Calculated properties

With r2SCAN+rVV10, we obtain for rhombohedral BN (+1.5% equibiaxial strain in (0001)) a unit cell dimension a of 2.540 Å, a lattice constant c of 9.689 Å, a calculated density of 2.285 g/cm3, a mean nearest-neighbour (NN) spacing of 1.466 Å, a shortest B nearest-neighbour distance of 1.466 Å and a maximum first-shell B–neighbour separation r_max of 1.466 Å. In experiments on unstrained BN (r-BN, R3m), a = 2.504, c = 10 Å (298 K, X-ray structural analysis). In experiments on unstrained BN (rhombohedral, R3m), the density is 2.25 g/cm³.
Calculations on tetragonal AlNi2Pd in No. 123 (at 2.5 GPa) with DFT-r2SCAN yield a unit cell dimension a of 3.606 Å, a lattice constant c of 3.707 Å, a calculated density of 8.638 g/cm3, a mean nearest-neighbour (NN) spacing of 2.550 Å, a shortest Pd nearest-neighbour distance of 2.550 Å and a maximum first-shell Pd–neighbour separation r_max of 2.586 Å.
With DFT-r2SCAN, we obtain for Ti2CSi in P63/mmc (+1.5% biaxial strain in the (0001) plane, other dimensions held) a D(E) averaged from about 0.2 eV below to about 0.2 eV above E_F of 0.387 states/eV per atom, an E(ε) − E(0) of 7.107 meV atom⁻¹ and an average in-plane stress (tensile positive) of 5.620 GPa.
Calculations on orthorhombic LaYO3 in Pnma (+2.4% biaxial strain in the (001) plane, other dimensions held) with DFT-HSE06 yield a calculated lowest direct band-gap energy E_dir of 6.206 eV.
Calculations on Y2Mn3RuSi4 in C222 with DFT-r2SCAN yield a D(E) averaged from about 0.4 eV below to about 0.4 eV above E_F of 0.498 states/eV per atom, a near-E_F spin polarization of -7.51 %, a largest normal-mode wavenumber at the simulation cell's Brillouin-zone center of 403.0 cm⁻¹, a largest local magnetic moment (spin contribution) of 2.923 Bohr magnetons and an YMn2Si2–YRu2Si2 mixing energy (I4/mmm endmembers as reference) of -7.096 meV atom⁻¹.
With PET-OMAD-S (machine-learned potential), we obtain for anti-rutile NTi2 a lowest optical-branch frequency at the BZ center (negative for an imaginary mode) of -349.3 cm⁻¹.
Calculations on cubic PdScSn in No. 216 with rev-vdW-DF2 yield an atomic volume of 21.5 Å3/atom.
With DFT-PBEsol, we obtain for rhombohedral F6NiSc in No. 148 (at 6 GPa) (remark: doubtful) an atomic volume of 10.9 Å3/atom.
Calculations on HfNbSi2C4 in P3m1 (-2.25% biaxial strain in the (0001) plane) with DFT-HSE06 yield an atomic volume of 12.2 Å3/atom.
Calculations on tetragonal GaNaO4Zn2 in No. 121 (-1% equibiaxial strain in (110)) with DFT-HSE06 yield a calculated lowest direct band-gap energy E_dir of 3.362 eV.
With DFT-r2SCAN, we obtain for monoclinic BBaBiO4 in No. 12 (remark: doubtful) an orientationally averaged effective hole mass (harmonic average) of 3.029 m_e.
Calculations on tetragonal IrNiPtTa in No. 119 with DFT-HSE06 yield a lowest optical-branch frequency at the BZ center (negative for an imaginary mode) of 105.4 cm⁻¹.
With MACE-MPA-0+D3(BJ) (machine-learned potential), we obtain for Sn3GeS2Se6 in P3m1 an isotropic shear modulus μ (Hill approximation) of 17.06 GPa, a Young's modulus E in the Hill approximation of 43.17 GPa, a c11 of 99.63 GPa, a c12 of 34.45 GPa, a c13 of 10.79 GPa and a c33 of 27.54 GPa.
Calculations on PtIn2 in I4/mcm with vdW-DF-cx (remark: doubtful) yield a D(E) averaged from about 0.2 eV below to about 0.2 eV above E_F of 0.378 states/eV per atom.
With DFT (LDA), we obtain for hexagonal GaNi2Si in No. 194 a D(E) averaged from about 0.2 eV below to about 0.2 eV above E_F of 0.325 states/eV per atom.
Calculations on tetragonal AgNb8 in No. 139 (+1% equibiaxial strain in (001)) with GFN1-xTB (tight binding) (remark: without LO-TO splitting) yield an ω_max(Γ) of 205 cm⁻¹.
With mBEEF, we obtain for RbSnSb in R3m a m_e* of 0.09 m_e.
Calculations on Pb2MnTeO6 in Fm-3m with DFT-r2SCAN (remark: not the ground state) yield an atomic volume of 13.2 Å3/atom.
Calculations on monoclinic OS3Si2 in No. 5 (+2% equibiaxial strain in (010)) with HSE12s yield an atomic volume of 21.3 Å3/atom.
Calculations on trigonal InN3Sc2 in No. 164 (at 8 GPa) with DFT-r2SCAN yield a lowest optical-branch frequency at the BZ center (negative for an imaginary mode) of 136.3 cm⁻¹, an average lattice thermal conductivity at room temperature of 19.78 W m-1 K-1, a phonon thermal conductivity perpendicular to the c-axis at room temperature of 22.00 W m-1 K-1, a lattice thermal conductivity parallel to c (300 K) of 15.35 W m-1 K-1 and an average κ_L at room temperature (isotopically pure) of 19.81 W m-1 K-1.
Calculations on monoclinic ordered CdS0.25Se0.75 in No. 6 (-0.8% equibiaxial strain in (001)) with r2SCANh yield a calculated bandgap of 1.72 eV.
With DFT-r2SCAN, we obtain for NbRuAs in F-43m a calculated density of 8.543 g/cm3, a mean nearest-neighbour (NN) spacing of 2.570 Å, a unit cell dimension a of 5.935 Å and a mean distance between the arsenic site and the 4 closest atoms of 2.570 Å.
Calculations on CuNbO3 in C2/m (-1.5% biaxial strain in the (100) plane) with DFT-r2SCAN (remark: doubtful) yield a ⟨ε_∞⟩ of 5.876 and a polarization-averaged long-wavelength refractive index of 2.424.
Calculations on tetragonal NaO4RbSe in No. 82 with DFT-PBEsol yield a lowest optical-branch frequency at the BZ center (negative for an imaginary mode) of 28.80 cm⁻¹, a ⟨ε_∞⟩ of 2.103, a polarization-averaged long-wavelength refractive index of 1.450 and an optical birefringence (extraordinary minus ordinary) of -0.005.
Calculations on trigonal C3Nb2V in No. 164 with DFT-HSE06 yield a compression modulus of 331 GPa.
With r2SCAN+D3(BJ), we obtain for monoclinic S4Se2Sn2Zr in No. 8 (+1.5% equibiaxial strain in (010)) an atomic volume of 25.0 Å3/atom.
With DFT-HSE06, we obtain for tetragonal Cu2LiSe4V in No. 111 (remark: without LO-TO splitting) an ω_max(Γ) of 409 cm⁻¹.
With DFT-HSE06, we obtain for orthorhombic Cu3W in No. 25 a D(E) averaged from about 0.2 eV below to about 0.2 eV above E_F of 0.430 states/eV per atom and an average band velocity magnitude at E_F of 4.008 10⁵ m/s.
With GW (G0W0@HSE06), we obtain for In4Ga3AlP8 in P-4m2 a calculated bandgap of 2.17 eV.
Calculations on Nb10SnPb in C2/m (-1.5% uniaxial strain along [100]) with DFT-HSE06 yield a D(E) averaged from about 0.4 eV below to about 0.4 eV above E_F of 0.628 states/eV per atom, an E(ε) − E(0) of 1.982 meV atom⁻¹ and an axial stress under uniaxial loading (tensile positive) of -2.086 GPa.
Calculations on CrReFeAl in Pmmm with AM05 yield a D(E) averaged from about 0.4 eV below to about 0.4 eV above E_F of 1.015 states/eV per atom.
Calculations on tetragonal AgCrHf in No. 129 with DFT-PBEsol yield a lowest optical-branch frequency at the BZ center (negative for an imaginary mode) of 50.02 cm⁻¹.